With HISS, we obtain for a (110)-oriented CaPtAl$_4$ surface in Cmcm (film 4.0 angstroms in thickness) a computed bandgap energy of 0.00 eV.
With DFT (r2SCAN), we obtain for WPd3Cu2 in P4/mmm an E$_{form}$ of -0.06 eV per atom.
With DFT (r2SCAN), we obtain for a (010)-oriented LaPd$_8$In$_2$ surface in P-1 (film 12.3 angstroms in thickness) a WF of 4.55 eV.
Calculations on RbInBr$_2$ in C2/c with DFT (PBEsol) yield a static ε$_r$ of 14.5.
With hybrid DFT (HSE06), we obtain for the (110) surface of FePt4Pd4 in I4/mmm (17.4 Å film) a WF of 5.07 eV.
Calculations on Sn substituting for Te in NiAs-type MgTe in P63/mmc (1 in 36) with DFT (PBEsol) (remark: doubtful) yield a net μ$_{spin}$ per cell of 0.500 μB and a maximum atom-resolved spin moment of 0.139 μB.
With hybrid DFT (HSE06), we obtain for Ba$_2$ThAg$_2$Se$_5$ in C2/m an a-axis length of 14.47 Å, a lattice constant b of 4.392 Å, a c-axis lattice parameter of 10.44 Å, a volumetric mass density of 6.334 g cm⁻³, a mean distance to the closest neighbouring atom of 2.810 Å and a β (conventional cell) of 117.9 °.
Calculations on the (11-20) surface of CdZn2S2Te in P3m1 (4.1 Å film) with r²SCAN+D3(BJ) yield a valence band maximum below the vacuum level of 6.00 eV.